Calculated properties

Compound; Symmetry; Case; Functional; Remark; Result
Si; Fd-3m; interstitial N at the Lomer edge dislocation, Burgers vector 1/2⟨110⟩, line along ⟨110⟩, glide plane (001), core structure: 5/7 ring, one defect per 15.4 Å of line; r²SCAN; "this method missed its lab check; the crystal between the cell's cores is strongly sheared"; "binding energy to the dislocation (positive = attractive) for a mid-gap Fermi level, charge state -1 at the core and 0 in the bulk 1.88 eV; defect–dislocation binding energy for q = +1, positive for attraction 1.77 eV; defect–dislocation binding energy for q = -1, positive for attraction 2.06 eV"
cubic gallium arsenide; F-43m; beryllium on the gallium sublattice at the Ga-core 90° Shockley partial dislocation, Burgers vector 1/6⟨112⟩, line along ⟨110⟩, glide plane (111), core structure: glide set, with the double-period reconstruction, one defect per 16.0 Å of line; HSE06 on r2SCAN geometries; "the same calculation in r2SCAN missed its lab check in Si; includes the potential of a charged line, which depends on the cell"; "binding energy to the dislocation (positive = attractive) for a mid-gap Fermi level, charge state +1 at the core and -1 in the bulk 0.17 eV; defect–dislocation binding energy for q = -1, positive for attraction -0.23 eV"